1. Al3P2As [P-3m1]: GFN1-xTB (tight binding) incompressibility 88 GPa